Ti substituting for Ru at the Σ3 (111)[1-10] symmetric tilt grain boundary in CsCl-type RuAl, 1.62 solute atoms per nm²
functional: RPBE
remark: not checked against measurements
energy of segregation from the same kind of site in bulk RuAl to the most stable site (negative if bound): -0.66 eV